Calculated properties

SevenNet-l3i5 (machine-learned potential) predicts that substitutional vanadium on the Se site (site 2 of 2) in gamma-GaSe (R3m, rhombohedral) (1 in every 14 substituted) (remark: doubtful: it includes the strain energy of another functional's geometry) has a ΔE_sub of 3.77 eV.

DFT (PBEsol) predicts that Si substituting for Bi (4-fold site) in Ba2Pd4SbBi3 (C222) (1 in 9) has a ΔE_sub of -0.25 eV.

DFT (r2SCAN) gives Cd substituting for Zn in BaIrZnIn (R3m) (1 in 8) a ΔE_sub of 0.47 eV.

hybrid DFT (HSE06) predicts that the point defect Sr_{Ba} in BaP3 (P21/c, monoclinic) (1 in every 8 substituted) (remark: doubtful: it includes the strain energy of another functional's geometry) has a ΔE_sub of 0.37 eV.